DFT results

compound	space group	functional	result
C4Cl3CoO4Si	R3	PBEsol+DMFT	largest persistent d-electron local moment in the paramagnet 0.026 μ_B; maximum instantaneous local moment of a d shell 1.282 μ_B
GeCO4	I-4	optPBE-vdW	optical transition energy (median) 11.15 eV